Computed values

SrLi2AsH (#63) / DFT-HSE06 / electron effective mass 0.73 m_0
CuYSrS3(010) (#11), 3.9 Å slab / r²SCAN+D3(BJ) / electron affinity (EA) 2.67 eV
Zn3Au4Sc (#123), neutral V(Au), relative to the pure elements, supercell of 32 atoms / WC (remark: doubtful: it includes the strain energy of another functional's geometry) / E_f 1.56 eV
Ga5As3Se3 (#25) / DFT-PBEsol / hole effective mass (harmonic mean over directions) 0.407 m_0 / G_VRH 27.16 GPa / Young's modulus (Voigt–Reuss–Hill average) 68.40 GPa / Poisson's ratio (Hill) 0.259 / isotropic aggregate V_P 4.025 km s⁻¹ / S-wave velocity of the polycrystalline material 2.295 km s⁻¹
Co5Ba5O14 (#164), F(O) (site 1 of 3), 1/14 substitution / r²SCAN+rVV10 / substitutional energy -2.02 eV
Ti2C (Pnma) / DFT-HSE06 / density of electronic states g(E) within roughly 0.4 eV on either side of the Fermi level 0.474 states/eV per atom
Sn2NbS4Se2 (#12), neutral V(Se), periodic cell with 27 atoms / DFT-r2SCAN / density of electronic states g(E) within roughly 0.4 eV on either side of the Fermi level 0.283 states/eV per atom
hexagonal Ni3N(11-20), 6.8 Å slab / DFT-PBEsol / computed band gap 0.00 eV